Calculated properties

According to HSE06 ΔSCF, an Al atom (bonded to 4 O at 1.77 to 1.96 Å and 1 F at 1.78 Å; bonded to the added F; 3.3 Å into the amorphous Al2O3 from the other interface) at an O vacancy with added 2 F (charge 0; 5.6 Å into the amorphous Al2O3 from the interface) in a stack of all-amorphous Al2O3-on-InGaZnO4 stack (remark: atoms' shifts narrowly missed their lab check; one small model of the interface; the frozen core made Al's shifts 12% off in test molecules) has an Al 2p chemical shift relative to the same atom in the absence of the defect of 0.50 eV.